Co3IrC (Pm-3m, no. 221) was studied in PET-OMat-S (machine-learned potential) (remark: doubtful: the cell and its end members may not have kept one structure), where its enthalpy of mixing ΔH_mix from the Pm-3m end members Co4C and Ir4C equals -28.95 meV/atom.